1. WReS4 (space group P-6m2, hexagonal), under 1.5 GPa pressure: PW91 density of states within about 0.2 eV of the Fermi level 0.585 states/eV per atom, spin polarisation near the Fermi level 4.87 %, largest spin moment on one atom 0.114 μB